Compound & Space group & System & Functional & Remark & Result \\
\hline
Hf2Sn2S5Se3 & P3m1 & As substituting for S (site 4 of 5), 1 in 15 & r2SCAN+D3(BJ) & doubtful: the moment doesn't fit the electron count, so bands are partly filled on this k-mesh & total magnetization of the cell 0.750 μ_B; largest single-site spin moment (m_max) 0.126 μ_B \\
tetragonal ordered AlP0.8Sb0.2 & I-4 & P_i^× defect, 40-atom supercell & r2SCAN+rVV10 & - & total magnetization of the cell 1 μ_B; largest single-site spin moment (m_max) 0.271 μ_B \\
cubic Rb3CrH6 & Fm-3m & Sr_Rb defect (12-fold site), 1-in-12 replacement & AM05 & doubtful & total magnetization of the cell 11 μ_B \\
monoclinic tin oxalate & C2/c & P_C defect, 1-in-12 replacement & rVV10 & - & total magnetization of the cell 1 μ_B; largest single-site spin moment (m_max) 0.113 μ_B \\
YNbO4 & P2/c & Zr substituting for Nb, 1 in 4 & OFR2 & - & total magnetization of the cell 1 μ_B; largest single-site spin moment (m_max) 0.197 μ_B \\
rhombohedral Sc3AlO6 & R-3 & P_O defect (site 2 of 2), 1-in-24 replacement & DFT (PBEsol) & - & total magnetization of the cell 1 μ_B; largest single-site spin moment (m_max) 0.408 μ_B \\
L10 VRh & - & Co_V defect, 1-in-16 replacement & DFT (r2SCAN) & doubtful & total magnetization of the cell 2.37 μ_B \\
monoclinic In7N2P3As2 & Cm & Sn_As defect (site 1 of 2), 25% Sn-doped & hybrid DFT (HSE06) & doubtful & total magnetization of the cell 0.000 μ_B; largest single-site spin moment (m_max) 0.000 μ_B \\
Ba2In2O5 & C2/m & K substituting for Ba, 25% K & r2SCAN+rVV10 & - & total magnetization of the cell 1 μ_B; largest single-site spin moment (m_max) 0.573 μ_B \\
cubic BaLa2O4 & Fd-3m & Nd_La defect, 1-in-8 replacement & DFT (PBEsol) & - & total magnetization of the cell 3 μ_B; largest single-site spin moment (m_max) 2.872 μ_B \\
monoclinic PdGeS3 & C2/m & Bi_Ge defect, 1-in-6 replacement & rVV10 & - & total magnetization of the cell 1 μ_B; largest single-site spin moment (m_max) 0.226 μ_B \\
monoclinic LuH2O2Cl & P21/m & V_Lu^× defect, 24-atom supercell & r2SCAN+D3(BJ)-ATM & - & total magnetization of the cell 3 μ_B; largest single-site spin moment (m_max) 1.026 μ_B \\